Computed values

Al5W (P6322), randomly distributed W vacancies, c = 6.2/100 per lattice site, or 38% relative to W sites only by PBEsol -> typical nearest-neighbour W–W separation 4.84 Å, typical nearest-neighbor distance from W to Al 2.73 Å, typical nearest-neighbour Al–Al separation 2.72 Å
WSi2 (I4/mmm), anti-site disordering, degree of long-range order η = 0.90, 1 for perfect order, 0 for a random alloy by PBEsol -> typical nearest-neighbour W–W separation 3.16 Å, typical nearest-neighbor distance from W to Si 2.58 Å, typical nearest-neighbour Si–Si separation 2.59 Å